Computed values

LaGdO3 (space group P3m1) | SevenNet-l3i5 (machine-learned potential) | energy of formation -3.4 eV/atom
GaS, sheet | r²SCAN+D3(BJ) | energy of formation -0.8 eV/atom
NbHfC2 (space group P-6m2) | MACE-MPA-0 (machine-learned potential) | energy of formation -0.6 eV/atom
TaAsP (space group P2/m), 1:1 superlattice | PET-OMAD-S (machine-learned potential) | energy of formation -0.6 eV/atom
SnZrSe2S2 (space group P2/m), 2:2 superlattice | r²SCAN+rVV10 (remark: doubtful: it includes the strain energy of another functional's geometry) | energy of formation -1.0 eV/atom
PtPdGe2 (space group Pmn21) | LDA | energy of formation -0.5 eV/atom
In2IBr (space group Amm2), 1:1 superlattice | LDA (remark: doubtful: it includes the strain energy of another functional's geometry) | energy of formation -0.7 eV/atom
HfZrCN (space group Pm), 2 + 2 superlattice | r²SCAN | energy of formation -1.6 eV/atom
SnC (tin carbide) (space group P6_3mc) | PBEsol | energy of formation 0.7 eV/atom
Ga2In2Sb3As (space group Pm), 2:2 superlattice | LDA | energy of formation -0.1 eV/atom
PbHg2GeO6 (space group R-3), 1:1 superlattice | PBE | energy of formation -0.7 eV/atom
MoTiSiGe (space group P3m1), 1:1 superlattice | WC | energy of formation -0.4 eV/atom
SnTa6Sb (space group Pm-3), 1:1 superlattice | PET-OMAD-S (machine-learned potential) | energy of formation -0.1 eV/atom
Zr2LaRbO6 (space group Amm2) | PBEsol (remark: doubtful: it includes the strain energy of another functional's geometry) | energy of formation -3.3 eV/atom
NaBaLi4Si2 (space group P2_1/m), 2:2 superlattice | PBE | energy of formation -0.2 eV/atom
HfZrTi2N2 (space group P21), 2 + 2 superlattice | PET-MAD-S 1.6 (machine-learned potential) | energy of formation -1.4 eV/atom
SbAsS2I2 (space group P2_1/m), 2:2 superlattice | PBE+D3(BJ) | energy of formation -0.4 eV/atom
RuMnO3 (space group R3c) | r²SCAN (remark: doubtful: it includes the strain energy of another functional's geometry) | energy of formation -1.5 eV/atom
MoSe2, sheet | PET-MAD-S 1.6 (machine-learned potential) (remark: doubtful: it includes the strain energy of another functional's geometry) | energy of formation -0.7 eV/atom
Al3AsSb2 (space group P3m1) | PBE | energy of formation -0.2 eV/atom
GaAlSiO (space group P3m1) | PW91 (remark: doubtful: it includes the strain energy of another functional's geometry) | energy of formation -0.5 eV/atom
TiSe2 (titanium diselenide), nanosheet | PET-OMat-S (machine-learned potential) (remark: doubtful: it includes the strain energy of another functional's geometry) | energy of formation -1.1 eV/atom
InBAl2Sb2As2 (space group Pmm2) | PBEsol | energy of formation 0.0 eV/atom
Mg6O4SeS (space group P-3m1), 1:1 superlattice | SevenNet-l3i5 (machine-learned potential) | energy of formation -2.0 eV/atom